Simulation summary

Al1 As1 Ga1 P1 [No. 8] | r2SCAN meta-GGA | mean bond length between the Ga site and its 4 nearest neighbours: 2.406 Å
Ca1 Ga1 Pd1 [No. 14] | DFT (PBEsol) | mean bond length between the Ga site and its 4 nearest neighbours: 2.557 Å
Al5 As7 Ga3 P1 [No. 6] | r2SCAN meta-GGA | mean bond length between the Ga site and its 4 nearest neighbours: 2.448 Å
Ga1 Sb1 Se1 [No. 8] | r2SCAN+rVV10 | mean bond length between the Ga site and its 4 nearest neighbours: 2.515 Å